Task: estimate the HSE06 hybrid DFT result for an O vacancy with added H near the interface of amorphous HfO2 on amorphous InGa3Zn2O8 (0.2 Å into the amorphous HfO2 from interface 1) (remark: one site in one model; includes a wider rearrangement of the stack; a lower structure may be missing; the passivant doesn't stay bonded at the defect; its depth differs with its charge; not checked against measurements).
Answer: binding energy (positive if bound) relative to interstitial H 3.8 Å into the amorphous HfO2 (Fermi level at the VBM of amorphous InGa3Zn2O8) -0.01 eV, binding energy (positive if bound) relative to interstitial H 3.8 Å into the amorphous HfO2 (Fermi level at mid-gap of amorphous InGa3Zn2O8) -0.01 eV and binding energy (positive if bound) relative to interstitial H 3.8 Å into the amorphous HfO2 (Fermi level at the CBM of amorphous InGa3Zn2O8) -0.01 eV